First-principles data

At the PBE0@PBE level, Mg3Hf2O7 (space group Cmc21) (+1.5% biaxial strain in the (001) plane) shows a theoretical minimum direct band gap of 6.670 eV.